DFT results

ordered MgGa0.5In1.5O4 in R-3m, No. 166 by r²SCAN => mean electron effective mass 0.28 electron masses
ordered Sn1.5Ge1.5N4 in Pm, No. 6, under biaxial strain of -2.25% in the (001) plane by mBJ => mean electron effective mass 0.26 electron masses
Al5InP6 in Pmm2, No. 25 by GGA-PBEsol (remark: doubtful) => mean electron effective mass 0.36 electron masses
O2Sn in P42/nmc, No. 137 by GGA-PBE => mean electron effective mass 0.14 electron masses [lab value: O2Sn (P42/mnm): electron mass = 0.3 m_e (density-of-states)]
Cs2AgGaCl6 in P-3m1, +2.4% uniaxial strain along [0001] by PBE+D3(BJ) => mean electron effective mass 0.69 electron masses
K3RbSeTe4 in Imm2 by DFT-LDA (remark: doubtful) => mean electron effective mass 0.97 electron masses
ordered K0.5Li0.5TaO3 in R32, No. 155 by TPSS => mean electron effective mass 0.48 electron masses
WMoS4 in P-6m2 by rev-vdW-DF2 => mean electron effective mass 0.58 electron masses
ordered W0.75Mo0.25Se2 in Imm2, No. 44 by GFN1-xTB (tight binding) (remark: doubtful) => mean electron effective mass 0.72 electron masses
CdS4Sc2 in I-4, No. 82 by GGA-PBE => mean electron effective mass 0.81 electron masses
HfO8Sn3 in P-42m, No. 111, pressurized to 4 GPa by revPBE => mean electron effective mass 0.23 electron masses
O6Pb2SnTi in Fm-3m, No. 225 by PBEsol+U => mean electron effective mass 0.28 electron masses
Cd3Br4Cl2 in P-1, -2.4% biaxial strain in the (100) plane by DFT-LDA => mean electron effective mass 0.26 electron masses
GaInO3 in R3c, No. 161 by WC => mean electron effective mass 0.16 electron masses
ordered Cd0.5Zn0.5S0.2Te0.8 in Cm, No. 8, under biaxial strain of -1% in the (100) plane by GGA-PBEsol (remark: doubtful: the gap is so narrow that the bands may be inverted) => mean electron effective mass 0.07 electron masses
ordered Sn0.5Ge0.5S2 in P2/m, No. 10, [010], [001] shear strain component = +4.5% by DFT-LDA => mean electron effective mass 0.34 electron masses
ordered Sn0.25Ge0.5Si0.25O2 in Pmmm, No. 47 by GGA-PBEsol => mean electron effective mass 0.22 electron masses
Ga5InN6 in P3m1, No. 156, under biaxial strain of +0.5% in the (0001) plane by GGA-PBE => mean electron effective mass 0.11 electron masses
GeTiO4 in P-4m2 by GGA-PBEsol => mean electron effective mass 0.36 electron masses
BInN4Sc2 in Cm, No. 8, under biaxial strain of -1.5% in the (010) plane by RPBE (remark: doubtful: it relaxed to a cell whose proportions differ from the given one's by over 8%) => mean electron effective mass 0.32 electron masses
MgO6Zn5 in P3m1, No. 156, under biaxial strain of +1.6% in the (10-10) plane, other dimensions fixed by GGA-PBE (remark: doubtful: the differences between the cells may be largely numerical noise or rounding) => mean electron effective mass 0.17 electron masses
WMo3Se2Te6 in Imm2, +2.25% shear strain between [001] and [100] by GGA-PBE => mean electron effective mass 0.80 electron masses
ordered In0.5Sc0.5N in Cm, No. 8 by r²SCAN => mean electron effective mass 0.32 electron masses
SrO in P4/nmm by r²SCAN => mean electron effective mass 0.40 electron masses [lab value: SrO (Fm-3m): electron mass = 0.77 m_e (polaron, Hall mobility)]